First-principles data

Formula	System	Theory	Shortest C–Mo bond length between adsorbate and surface [angstrom]	Shortest H–Mo bond length between adsorbate and surface [angstrom]	d_max(C-C) within the adsorbate [angstrom]	d_C–H of the adsorbed species [angstrom]
chd adsorbed on Mo(110) precovered with 1.1 PhMe per nm²	1.75 nm² cell, chd: 1,3-cyclohexadiene	rev-vdW-DF2	2.18	2.10	1.54	1.14